Simulation summary

O vacancy decorated with 2 F atoms close to the a-Al2O3/bixbyite-In2O3(001) interface, 7.3 Å from interface 1, on the bixbyite In2O3 side | HSE (remark: one site in one model; shallow levels aren't counted) | lowest-energy charge state throughout the gap of In2O3 (bixbyite): 0.00 e